Computed values

crystal  symmetry  system  functional  remark  result
GaBP2  P-4m2  -  r²SCAN  -  volume 15.7 Å³ per atom
K6PdH2  P-3m1  -  r²SCAN+rVV10  the magnetic order is undecided  net moment 0.06 μB per atom
ordered Na1.5Li1.5Ge  P63/mcm  -  r²SCAN  -  net moment 0.00 μB per atom
RbK2InAs2  Ibam  temperature: 300  Boltzmann equation in PET-MAD, on a structure that the potential relaxed and DFT didn't  -  share of the lattice thermal conductivity that is tunnelling between modes at 300 K by the Boltzmann equation in a learned potential 29.00 %; share of the heat-carrying phonons' scattering that is by four-phonon collisions at 300 K by the Boltzmann equation in a learned potential 22.0 %; free path beyond which half of the heat is carried at 300 K by the Boltzmann equation in a learned potential 3.3 nm; lattice thermal conductivity along a at 300 K by the Boltzmann equation in a learned potential 0.57 W/(m K); lattice thermal conductivity along b at 300 K by the Boltzmann equation in a learned potential 0.40 W/(m K); lattice thermal conductivity along c at 300 K by the Boltzmann equation in a learned potential 0.59 W/(m K)
ScTa2CN2  R-3m  -  r²SCAN  -  shear modulus 170 GPa; Young's modulus 430 GPa
AcAs  Fm-3m  temperature: 300, bands: hse06, carriers: holes, doping: 19  r²SCAN's bands fitted to HSE06's (with spin-orbit coupling)  -  band gap of the bands used, in HSE06 with spin-orbit coupling 0.26 eV
AgBiS2 (silver bismuth sulfide)  R-3m  -  r²SCAN  -  electronic permittivity 14.64; lowest optical vibration at Γ 61 cm⁻¹; highest vibration at Γ, with the longitudinal shift 253 cm⁻¹; mean frequency of the polar vibrations 83 cm⁻¹
Ti2O (dititanium oxide)  P42/mnm  gap: HSE06  Meep, on r²SCAN  -  mask's difference in best focus between two pitches 19.4 nm; contrast of the mask's dense lines 95.2 %
MgNi2Al  Fm-3m  -  r²SCAN  -  net moment 0.00 μB per atom
Al2Te3 (aluminum telluride)  Cmc21  gap: HSE06, wavelength: 589, thickness: 500  r²SCAN  -  calculated Kane energy of the transition across the least direct gap 0.09 eV
TcRuB4 (101) surface  Pmmn  -  r²SCAN  -  work function 4.81 eV
MgZr4N6  C2/m  -  r²SCAN  -  energy of formation -1.67 eV per atom
La2MgHfO6  P21/c  -  r²SCAN  -  net moment 0.00 μB per atom
In3S2  C2/m  -  r²SCAN  without LO-TO splitting  top optical phonon 282 cm⁻¹
LaSmCu2O4  R-3m  -  HSE  -  volume 17.3 Å³ per atom
Sc2TiO5  Cm  temperature: 300  r²SCAN  -  lattice thermal conductivity in its best direction at 300 K by the Boltzmann equation in r2SCAN 10.02 W/(m K); mean lattice thermal conductivity with one isotope of each element at 300 K by the Boltzmann equation in r2SCAN 8.08 W/(m K); share of the heat-carrying phonons' scattering that is by four-phonon collisions at 300 K by the Boltzmann equation in r2SCAN 5.3 %; free path beyond which half of the heat is carried at 300 K by the Boltzmann equation in r2SCAN 31.4 nm; lattice thermal conductivity along a at 300 K by the Boltzmann equation in r2SCAN 5.91 W/(m K); lattice thermal conductivity along b at 300 K by the Boltzmann equation in r2SCAN 10.02 W/(m K)
SbSe  Cmce  -  r²SCAN+rVV10  -  bulk modulus 31 GPa
AcZrNbO6  P21/c  -  PBE0  -  calculated band gap 5.68 eV
Mg2HfAlB8  P6/mmm  spin-orbit: if heavy  the Boltzmann equation for a metal (on r²SCAN's electron-phonon coupling, with PBEsol's spin-orbit correction)  -  phonon-limited resistivity at 300 K 7.97 μΩ cm; phonon-limited resistivity at 300 K along the best direction in r2SCAN, with any correction for spin-orbit coupling 6.07 μΩ cm; ratio of the highest to the lowest resistivity by direction in r2SCAN, with any correction for spin-orbit coupling 3.53; mean free path of electrons at 300 K in r2SCAN, with any correction for spin-orbit coupling 26.0 nm; Drude lifetime of the electrons at 300 K in r2SCAN, with any correction for spin-orbit coupling 25.1 fs; resistivity at 300 K of a square wire 8 nm wide in r2SCAN, with any correction for spin-orbit coupling 17.2 μΩ cm
KBaTlGe  F-43m  -  r²SCAN  -  energy of formation -0.23 eV per atom
KZn2ScO4  R-3m  -  r²SCAN  -  density 4.55 g/cm³; energy above competing phases 9 meV/atom; cohesive energy 4.72 eV/atom
Sc2CuN  P4/mmm  -  r²SCAN  -  net moment 0.00 μB per atom
PbBi6O12 (-111) surface  P-1  -  r²SCAN  perhaps lowered by a distortion  surface energy 0.31 J/m²
Cd2Si3Se7S  Cm  -  ensemble Monte Carlo (on r²SCAN's valleys corrected by HSE06)  -  fall of the electrons' velocity between the field of its maximum and twice that field 15 %; maximum drift velocity of electrons 0.72 10⁷ cm/s; field at which electrons reach 90% of their maximum velocity 130 kV/cm; electron mobility along the field by Monte Carlo 81 cm²/(V s); mean energy of electrons at 100 kV/cm 0.071 eV; mean velocity of electrons over their first 50 nm at 100 kV/cm 0.56 10⁷ cm/s